Simulation summary

We ran WC on orthorhombic Au1 Co1 In2 [Cmmm, no. 65] (remark: doubtful) and found that its net spin moment is 0.22 Bohr magnetons per atom. We ran DFT-LDA on N substituting for O (site 3 of 4) in ZnSiO3 [Imm2] (1 in 30) and found that its computed maximum bandgap in the neighbourhood of the Fermi energy is 1.776 eV and its computed ε(lowest unoccupied) − ε(highest occupied) is 0.552 eV.